With HSE06 hybrid DFT, we obtain for a tetragonal AlGaZn2Ca(100) slab (I-4m2, No. 119) (t_film = 4.1 Å) (remark: doubtful: it includes the strain energy of another functional's geometry) a surface energy of 0.99 J/m2. With HISS, we obtain for orthorhombic Ga5P2AsSb2 (Imm2, No. 44) a theoretical band gap of 1.24 eV. Calculations on monoclinic In5N4P (Cm, No. 8) with PBEsol+D3(BJ) yield a density of states within about 0.4 eV of the Fermi level of 0.080 states/eV per atom. Calculations on B substituting for C in Ti2VCN2 (I4mm) (1 in 5) with HSE06 hybrid DFT yield a density of states within about 0.4 eV of the Fermi level of 0.348 states/eV per atom. With PBEsol+D3(BJ), we obtain for the (100) surface of BiInSe3 (Pnma) (4.9 Å film) (remark: doubtful: it includes the strain energy of another functional's geometry) a surface energy of 0.53 J/m2. With DFT (PBEsol), we obtain for a (001)-oriented surface of monoclinic potassium nitrite (KNO2) (P2_1/c, No. 14) (t_film = 13.4 Å) a surface energy of 0.10 J/m2. With r2SCAN+SOC, we obtain for Mg4YAg (Pmma) a density of states within about 0.4 eV of the Fermi level of 0.464 states/eV per atom. Calculations on Hf substituting for Ca (6-fold site) in Ca4IrO6 (R-3c) (1 in 16) with HSE06 hybrid DFT yield a theoretical widest gap near the Fermi level of 2.794 eV, a theoretical gap between filled and empty levels of 1.001 eV, a net spin moment of the cell of 2 μB and a largest spin moment on one atom of 0.682 μB.